First-principles data

[r2SCAN with the RPA's correction] trigonal SrZn₂N₂ (space group P3̄m1, #164), neutral vacant Zn site: zinc vacancy energy E_vac with the random-phase approximation (RPA) correction = 2.96 eV